DFT results

According to r²SCAN with spin-orbit coupling, ΔSCF scaled to measurement, Ba₂Sc₂(B₂O₅)(BO₃)₂ (C2/c, no. 15) has an energy of Pb²⁺'s A band in absorption of 5.05 eV.